Within r2SCAN with half a core hole, an O atom (neighbours Ga at 1.83 Å (which has 4 O), Ga at 1.84 Å (4 O), Zn at 1.99 Å (4 O)) in low-density a-InGaZnO₄ (ρ = 4.75 g/cm³) (defect-free, quenched sample 1, 1 eV broadening, energy scale calibrated to ZnO's measured peak) (remark: not checked against measurements; a learned potential made the glass) is found to have an O K-edge XANES peak cross-section (only peak) of 1.18 Mb.